compound & case & theory & remark & result \\
\hline
an O vacancy near the interface of amorphous HfO2 on amorphous In2O3 & 0.7 Å into the amorphous HfO2 from interface 2, total charge +1, reaction: H in the O vacancy → the vacancy + H on a nearby anion & HSE06 hybrid DFT & one path at one site in one model; may include a change elsewhere in the stack; not checked against measurements & forward barrier 1.91 eV \\
regular Si-Si bond near the Si(001)/SiO$_{2}$ interface (nitrided SiO$_{2}$) & 1.2 Å into the Si from interface 1, total charge 0, reaction: Si-Si + H2O → Si-OH + H-Si & r2SCAN meta-GGA & one path at one site in one model; not checked against measurements & forward barrier 2.03 eV; reverse barrier 1.46 eV; reaction energy (final less initial state) 0.57 eV \\
an N vacancy near the interface of Al2O3 on GaN(0001) & 1.5 Å into the GaN from interface 1, the Ga face, (0001), of GaN against Al2O3, total charge +1, reaction: the N vacancy + H2 → 2 H on its cations & HSE06 hybrid DFT & one path at one site in one model; not checked against measurements & forward barrier 0.86 eV; reverse barrier 1.81 eV; reaction energy (final less initial state) -0.95 eV \\
regular Ga–O bond near the interface between amorphous InGaZnO$_{4}$ and amorphous Al$_{2}$O$_{3}$ on top of it & 2.3 Å into the amorphous InGaZnO4 from interface 1, total charge 0, reaction: among the atoms of Ga-O + H2, a step that breaks Ga-O, In-O, In-O, In-O, Zn-O, Zn-O, Zn-O, O-Al and H-H and forms In-O, In-O, Zn-O, Zn-H, Zn-O, O-H and O-Al & r2SCAN+rVV10 & one path at one site in one model; a more direct path may be much lower; may include a change elsewhere in the stack; not checked against measurements & forward barrier 1.01 eV; reverse barrier 0.31 eV \\
Si dangling bond with mixed back-bonding (two C, one N) near nitrided-SiO$_{2}$-covered 4H-SiC(11-20) & 0.6 Å into the 4H-SiC from interface 1, total charge 0, reaction: Si• + H2 → Si-H + H & r2SCAN+rVV10 & one path at one site in one model; a doubtful saddle; no saddle lies above both ends; the same calculation in HSE06 missed its lab check & forward barrier 0.54 eV; reverse barrier 0.00 eV \\
missing O atom near the interface of amorphous Y$_{2}$O$_{3}$ with amorphous SiO$_{2}$ & 1.3 Å into the amorphous Y2O3 from interface 1, total charge +1, reaction: H in the O vacancy → the vacancy + H on a nearby anion & HSE06 hybrid DFT & one path at one site in one model; not checked against measurements & forward barrier 2.73 eV; reverse barrier 0.13 eV; reaction energy (final less initial state) 2.60 eV \\
ordinary In-O bond in the near-interface region of a-SiO$_{2}$ on a-InGaZnO$_{4}$, model 2 & 0.2 Å into the amorphous SiO2 from interface 2, total charge 0, reaction: In-O + H2 → In-H + H-O & HSE06 hybrid DFT & one path at one site in one model; may include a change elsewhere in the stack; not checked against measurements & forward barrier 1.23 eV; reverse barrier 0.30 eV; reaction energy (final less initial state) 0.93 eV \\
near-interface N-Ga3 dangling bond for Al$_{2}$SiO$_{5}$ on GaN(0001) & 1.0 Å into the GaN from interface 2, the N face, (000-1), of GaN against Al2SiO5, total charge 0, reaction: N• + H2 → N-H + H & RPBE & one path at one site in one model; not checked against measurements & forward barrier 0.22 eV; reverse barrier 0.53 eV; reaction energy (final less initial state) -0.30 eV \\
a Si dangling bond (backed by two O and one Si) near the interface of SiO2 on Si0.75Ge0.25(110) strained to Si & 1.4 Å into the amorphous SiO2 from interface 1, total charge 0, reaction: Si-H + H2O → Si-OH + H2 & r2SCAN meta-GGA & one path at one site in one model; not checked against measurements & forward barrier 1.65 eV \\
a regular O atom near the interface of amorphous Al2O3 on amorphous In3GaZn2O8 & 6.8 Å into the amorphous In3GaZn2O8 from interface 1, total charge +1, reaction: O-H → H on another O, sought towards the channel's middle & HISS & one path at one site in one model; the start is hardly a minimum; not checked against measurements & forward barrier 0.03 eV \\
missing O atom near the interface of amorphous HfO$_{2}$ with amorphous Al$_{2}$O$_{3}$ & 5.5 Å into the amorphous HfO2 from interface 1, total charge +1, reaction: H in the O vacancy → the vacancy + H on a nearby anion & HSE06 hybrid DFT & one path at one site in one model; not checked against measurements & forward barrier 3.04 eV; reverse barrier 1.03 eV; reaction energy (final less initial state) 2.01 eV \\
O vacancy near the interface of HfO$_{2}$/SiO$_{2}$ on the Si(001) substrate & 4.5 Å into the amorphous HfO2 from interface 2, the first interface of SiO2 with HfO2, total charge +1, reaction: H in the O vacancy → the vacancy + H on a nearby anion & r2SCAN meta-GGA & one path at one site in one model; not checked against measurements & forward barrier 1.99 eV; reverse barrier 0.53 eV; reaction energy (final less initial state) 1.46 eV \\
near-interface Ge dangling bond backed by three Ge, GeO$_{2}$ on Ge(001), model 2 & 2.3 Å into the Ge from interface 1, total charge 0, reaction: Ge• + H2 → Ge-H + H & r2SCAN meta-GGA & one path at one site in one model; the released atom ends up bonded, not free; not checked against measurements & forward barrier 1.11 eV \\
near-interface Ge dangling-bond defect backed by one Ge and two Si at SiO$_{2}$ on relaxed Si$_{0.5}$Ge$_{0.5}$(001) & 0.5 Å into the Si0.5Ge0.5 from interface 2, total charge 0, reaction: Ge• + H2 → Ge-H + H & LC-ωPBE & one path at one site in one model; the released atom ends up bonded, not free; the reactants have a lower arrangement; the same calculation in HSE06 missed its lab check & forward barrier 0.57 eV; reaction energy (final less initial state) -0.91 eV \\
silicon dangling bond back-bonded to three silicon atoms near the interface of Si$_{2}$N$_{2}$O with Si(001) & 1.0 Å into the Si from interface 2, total charge -1, reaction: Si-H + H in a bond of the channel → bare Si + H2 & HSE06 hybrid DFT & one path at one site in one model; the bonds that change differ from those named; this method missed its lab check & forward barrier 2.01 eV \\
V_N near the Si$_{3}$N$_{4}$/Si(001) interface & 0.1 Å into the Si from interface 1, total charge +2, reaction: H in the N vacancy → the vacancy + H on a nearby anion & HISS & one path at one site in one model; not checked against measurements & forward barrier 2.65 eV \\
threefold-coordinated Si atom with one dangling bond and three N neighbours, near the interface between Si$_{3}$N$_{4}$ and the polar faces of GaN & 1.0 Å into the amorphous Si3N4 from interface 2, the N face, (000-1), of GaN against Si3N4, total charge 0, reaction: Si• + H2O → Si-OH + H & r2SCAN meta-GGA & one path at one site in one model; the released atom ends up bonded, not free; not checked against measurements & forward barrier 0.17 eV \\
missing O atom near the interface of amorphous Al$_{2}$O$_{3}$ with amorphous InGa$_{3}$Zn$_{2}$O$_{8}$ & 6.7 Å into the amorphous InGa3Zn2O8 from interface 2, total charge +1, reaction: H in the O vacancy → the vacancy + H on a nearby anion & HSE06 hybrid DFT & one path at one site in one model; more than one step, with one saddle converged; not checked against measurements & forward barrier 1.35 eV \\
silicon dangling bond back-bonded to three silicon atoms near the interface of Al$_{2}$O$_{3}$ with Si(001) & 0.5 Å into the Si from interface 2, the lower (001) face of Si against Al2O3, total charge 0, reaction: Si• + H2 → Si-H + H & HSE06 hybrid DFT & one path at one site in one model; the released atom ends up bonded, not free; this method missed its lab check & forward barrier 1.02 eV; reverse barrier 1.00 eV; reaction energy (final less initial state) 0.01 eV \\
regular Si-O bond near the interface of HfO2/SiO2 on Si0.75Ge0.25(001) strained to Si & 0.5 Å into the amorphous SiO2 from interface 1, the upper (001) face of Si0.75Ge0.25 against SiO2, total charge 0, reaction: Si-O + H2 → Si-H + H-O & RPBE & one path at one site in one model; may include a change elsewhere in the stack; the reactants have a lower arrangement; not checked against measurements & forward barrier 1.99 eV; reaction energy (final less initial state) 1.14 eV \\
regular O site near the interface between amorphous InGaZn$_{4}$O$_{7}$ and amorphous HfO$_{2}$ on top of it & 0.8 Å into the amorphous HfO2 from interface 2, total charge +1, reaction: O-H → H on another O, sought towards the channel's middle & r2SCAN meta-GGA & one path at one site in one model; not checked against measurements & forward barrier 0.18 eV; reverse barrier 0.16 eV; reaction energy (final less initial state) 0.01 eV \\
regular Al–O bond near the interface between amorphous Al$_{2}$O$_{3}$ and amorphous ZrO$_{2}$ on top of it & 1.0 Å into the amorphous Al2O3 from interface 1, total charge 0, reaction: among the atoms of Al-O + HF, a step that breaks Zr-F, Zr-F, O-Al, O-H and Al-O and forms O-H, Al-F and Al-F & HSE06 hybrid DFT & one path at one site in one model; a more direct path may be much lower; an end point may not be fully relaxed; not checked against measurements & forward barrier 1.32 eV; reverse barrier 1.55 eV \\
O-vacancy defect near the Al$_{2}$O$_{3}$–In$_{0.5}$Ga$_{0.5}$As(001) (cation-terminated) interface & 5.8 Å into the amorphous Al2O3 from interface 1, the upper cation-terminated (001) face of In0.5Ga0.5As against Al2O3, total charge +1, reaction: H in the O vacancy → the vacancy + H on a nearby anion & HSE06 hybrid DFT & one path at one site in one model; not checked against measurements & forward barrier 2.40 eV \\
an O vacancy near the interface of orthorhombic Hf0.5Zr0.5O2(100) on amorphous SiO2 & 0.6 Å into the amorphous SiO2 from interface 1, total charge 0, reaction: among the atoms of the O vacancy + H2, a step that breaks Zr-H, Hf-H and Si-H and forms Zr-H, Hf-H and Si-H & HISS & one path at one site in one model; a more direct path may be much lower; not checked against measurements & forward barrier 1.95 eV; reverse barrier 1.95 eV \\
missing O atom near the interface of amorphous HfO$_{2}$ with amorphous InGa$_{3}$Zn$_{2}$O$_{8}$ & 0.2 Å into the amorphous HfO2 from interface 1, total charge +2, reaction: H in the O vacancy + H on a nearby anion → the vacancy + H2 & HISS & one path at one site in one model; an end point may not be fully relaxed; the reactants have a lower arrangement; not checked against measurements & forward barrier 0.29 eV \\
an O vacancy near the interface of HfO2 on Si(001) & 0.3 Å into the amorphous HfO2 from interface 1, the upper (001) face of Si against HfO2, total charge +1, reaction: H in the O vacancy → the vacancy + H on a nearby anion & r2SCAN meta-GGA & one path at one site in one model; not checked against measurements & forward barrier 1.96 eV; reverse barrier 2.02 eV; reaction energy (final less initial state) -0.06 eV \\
N_2O≡Si dangling bond near the Si(001)/Si$_{4}$O$_{5}$N$_{2}$ interface & 4.1 Å into the amorphous Si4O5N2 from interface 1, total charge 0, reaction: Si-Cl + H2O → Si-OH + HCl & HISS & one path at one site in one model; an end point may not be fully relaxed; the path dips below its start; not checked against measurements & forward barrier 0.78 eV; reaction energy (final less initial state) -0.06 eV \\